Compound, Space group, System, Theory, Remark, Result
"Sn-doped t-HfO2 (P42/nmc, 25% Sn on cation sites)", -, "cell and ions relaxed to zero stress, single Hf24Sn8O64 SQS cell", r2SCAN+rVV10, "the tetragonal cell is distorted, and is tetragonal only on average", theoretical density 9.606 g/cm³; effective polar phonon frequency ω_eff 199 cm^-1
"polar orthorhombic (Pca21) ZrO2 with Gd on 6.25% of the cation sites, Ga on 6.25% of the cation sites and compensating vacancies on 3.12% of the O sites", -, "stress-free, one quasi-random Zr28Gd2Ga2O62 cell", r2SCAN+rVV10, -, theoretical density 6.067 g/cm³; effective polar phonon frequency ω_eff 249 cm^-1
CoSi (cobalt monosilicide), "P213, cubic", "germanium atoms randomly occupying silicon lattice sites, Si-site fraction 12%, overall site fraction 6.2/100", PBEsol, -, calculated density 7.18 g/cm³; ΔV/V0 vs. the defect-free crystal with equal site count (uncertainty ≥ 0.5 percentage points) 1.5 %
solid Yb(bipy)(S2CNEt2)3, -, "molecular crystal, space group P21/c, 4 formula units per primitive cell", rev-vdW-DF2, -, crystal density 1.683 g/cm³; lattice constant along the unique axis 10.475 Å
Mg/Ti co-substituted wurtzite GaN with cation-site fractions of 8.33% Mg and 8.33% Ti, -, "film orientation (0001), 0% biaxial strain, Ga40Mg4Ti4N48 simulation cell, one quasi-random structure", r2SCAN+rVV10, -, theoretical density 5.641 g/cm³; effective polar phonon frequency normal to the c axis 547 cm^-1; effective polar phonon frequency along c 508 cm^-1
wurtzite GaN with Zn on 16.7% of the cation sites and Hf on 16.7% of the cation sites, -, "(0001) film at 0% biaxial strain, one quasi-random Ga32Zn8Hf8N48 cell", r2SCAN+rVV10, -, theoretical density 7.006 g/cm³; effective polar phonon frequency normal to the c axis 520 cm^-1; effective polar phonon frequency along c 449 cm^-1
solid Cu(C8H5F3NO)2 (C8H5F3NO has SMILES [O-]C(=Cc1ccccn1)C(F)(F)F), -, "crystalline molecular solid, P-1 symmetry, primitive-cell Z = 2", rev-vdW-DF2, -, crystal density 1.880 g/cm³; lowest non-acoustic phonon frequency at the Gamma point 23 cm^-1
"ZrO2:Sr (Pca2₁, 6.25% cation-site substitution, 3.12% of O sites vacant for charge balance)", -, "film orientation (111), 0% biaxial strain, Zr30Sr2O62 simulation cell, one quasi-random structure", r2SCAN+rVV10, -, theoretical density 5.886 g/cm³; effective polar phonon frequency ω_eff 293 cm^-1
"P21/c Hf0.5Zr0.5O2 with 3.12% of the cations replaced by Zn, charge-balanced by O vacancies at 1.56% site concentration", -, "cell and ions relaxed to zero stress, single Zr16Hf15ZnO63 SQS cell", r2SCAN+rVV10, -, theoretical density 7.804 g/cm³; effective polar phonon frequency ω_eff 346 cm^-1
Ta2N (tantalum heminitride), "P-3m1, trigonal", "random distribution of nitrogen vacancies, N-site fraction 36%, overall site fraction 12.1/100", PBEsol, "a cell changed shape, which a film might not allow", calculated density 16.1 g/cm³; ΔV/V0 vs. the defect-free crystal with equal site count (uncertainty ≥ 0.5 percentage points) -3.2 %
Si-doped monoclinic ZrO2 (P21/c) with 6.25% of cation sites doped and uncompensated O vacancies on 3.12% of O sites, -, "cell and ions relaxed to zero stress, single Zr30Si2O62 SQS cell", r2SCAN+rVV10, -, theoretical density 5.599 g/cm³; effective polar phonon frequency ω_eff 352 cm^-1
"P21/c ZrO2 with 3.12% of the cations replaced by Ni, charge-balanced by O vacancies at 1.56% site concentration", -, "cell and ions relaxed to zero stress, single Zr31NiO63 SQS cell", r2SCAN+rVV10, -, theoretical density 5.765 g/cm³; effective polar phonon frequency ω_eff 348 cm^-1
solid Ga2(C6H12NO)2(Me)4 (C6H12NO has SMILES CC([O-])=NC(C)(C)C), -, "molecular crystal, space group P-1, hypothetical packing copied from the Al analogue", rev-vdW-DF2, -, crystal density 1.339 g/cm³; lowest non-acoustic phonon frequency at the Gamma point 24 cm^-1
Al3Li, "Pm-3m, cubic", "aluminum atoms randomly occupying lithium lattice sites, Li-site fraction 23%, overall site fraction 5.8/100", PBEsol, -, calculated density 2.38 g/cm³; ΔV/V0 vs. the defect-free crystal with equal site count (uncertainty ≥ 0.5 percentage points) 1.0 %
"tetragonal (P42/nmc) HfO2 with Al on 12.5% of the cation sites, Ti on 6.25% of the cation sites and compensating vacancies on 3.12% of the O sites", -, "stress-free, one quasi-random Hf26Al4Ti2O62 cell", r2SCAN+rVV10, "the tetragonal cell is distorted, and is tetragonal only on average", theoretical density 9.338 g/cm³; effective polar phonon frequency ω_eff 271 cm^-1
TaN, P-6m2, "randomly placed Ta vacancies, 11.8 per 100 lattice sites, or 24% of the Ta sites", PBEsol, "a cell changed shape, which a film might not allow", calculated density 12.2 g/cm³; ΔV/V0 vs. the defect-free crystal with equal site count (uncertainty ≥ 0.5 percentage points) -2.8 %
Mo2Cl10 crystal, -, "crystalline molecular solid, Pnma symmetry, primitive-cell Z = 4", rev-vdW-DF2, the crystal's electronic state is unsure, "crystal density 3.027 g/cm³; min(a, b, c) 6.021 Å; median(a, b, c) 11.345 Å; longest lattice parameter 17.553 Å"
Mo2N (dimolybdenum nitride), "I41/amd, tetragonal", "carbon atoms randomly occupying nitrogen lattice sites, N-site fraction 9%, overall site fraction 3.1/100", PBEsol, "the perfect host distorts too; even the perfect host changes shape in PBEsol, so it may not keep this structure", calculated density 9.57 g/cm³; ΔV/V0 vs. the defect-free crystal with equal site count (uncertainty ≥ 0.5 percentage points) 0.1 %
indium-doped wurtzite Al0.67Sc0.33N (12.5% of cation sites), -, "cell and ions relaxed to zero stress, single Al26Sc16In6N48 SQS cell", r2SCAN+rVV10, -, theoretical density 3.980 g/cm³; effective polar phonon frequency normal to the c axis 584 cm^-1; effective polar phonon frequency along c 477 cm^-1
wurtzite ZnO:La with 12.5% cation-site substitution and 6.25% of cation sites vacant for charge compensation, -, "cell and ions relaxed to zero stress, single Zn39La6O48 SQS cell", r2SCAN+rVV10, -, theoretical density 5.837 g/cm³
"P21/c HfO2 with 3.12% of the cations replaced by Ba, charge-balanced by O vacancies at 1.56% site concentration", -, "epitaxially strained to the (111) plane of the polar phase at -1% biaxial strain, in its own lowest-energy orientation, single Hf31BaO63 SQS", r2SCAN+rVV10, -, theoretical density 9.945 g/cm³; effective polar phonon frequency ω_eff 296 cm^-1
P21/c monoclinic phase of HfO2 with Ga dopants on 9.38% of cation sites and P co-dopants on 9.38%, -, "cell and ions relaxed to zero stress, single Hf26Ga3P3O64 SQS cell", r2SCAN+rVV10, -, theoretical density 9.044 g/cm³; effective polar phonon frequency ω_eff 341 cm^-1
"(La, P)-codoped t-HfO2 (P42/nmc) with dopants on 9.38% and 9.38% of cation sites, respectively", -, "cell and ions relaxed to zero stress, single Hf26La3P3O64 SQS cell", r2SCAN+rVV10, "the tetragonal cell is distorted, and is tetragonal only on average", theoretical density 9.363 g/cm³; effective polar phonon frequency ω_eff 241 cm^-1
scandium-doped wurtzite AlN (16.7% of cation sites), -, "film orientation (0001), +1% biaxial strain, Al40Sc8N48 simulation cell, one quasi-random structure", r2SCAN+rVV10, -, theoretical density 3.303 g/cm³; effective polar phonon frequency normal to the c axis 631 cm^-1; effective polar phonon frequency along c 534 cm^-1